Simulation summary

Formula, Space group, Functional, E_surf [J/m^2]
AuAgPt4 (0001), "P3m1, #156", DFT-r2SCAN, 1.05
Rh2SrP4 (312), "I4/mmm, #139", DFT-r2SCAN, 0.90